| Formula | Symmetry | System | Theory | Remark | Result |
|---|---|---|---|---|---|
| RuNiSi | P3m1 | - | MACE-MPA-0 (machine-learned potential) | - | bulk modulus 238 GPa |
| (100)-oriented Ni5Zn2As surface | I4/mmm | 5.4 Å thick film | r²SCAN+rVV10 | - | work function 4.79 eV |
| Ca2RhPd3Ge4 | P-4m2 | - | PBEsol | - | density of states within about 0.4 eV of the Fermi level 0.448 states/eV per atom |
| NbW3Mo6 | P21/m | - | r²SCAN | - | density of states within about 0.4 eV of the Fermi level 0.482 states/eV per atom |
| (100)-oriented BaSn2O3 surface | Imma | 9.2 Å thick film | HSE06 | - | ionization energy 4.62 eV |
| PbCuF4 | C2/m | - | SevenNet-0 (machine-learned potential) | - | volume 16.0 Å³/atom |
| IrO2 | Pa-3 | C substituting for O, 1 in 16 | r²SCAN | - | density of states within about 0.4 eV of the Fermi level 0.567 states/eV per atom |
| BaCa2Mg2In2 | R-3m | (11-20) surface, 5.1 Å film | HSE06 | - | theoretical band gap 0.00 eV |
| Rb3Cd2Cl7 | I4/mmm | (100) surface, 7.8 Å film | PBEsol | - | ionization energy 6.02 eV |
| (10-10)-oriented Rb2NaRhBr6 surface | P-3m1 | 12.7 Å thick film | vdW-DF-cx | doubtful: it includes the strain energy of another functional's geometry | surface energy 0.20 J/m2 |
| Nb2W | I4/mmm | (001) surface, 19.4 Å film | r²SCAN | - | work function 3.87 eV |
| (100)-oriented U2Ru2Sn surface | P4/mbm | 3.7 Å thick film | mBEEF | doubtful: it includes the strain energy of another functional's geometry | surface energy 1.66 J/m2 |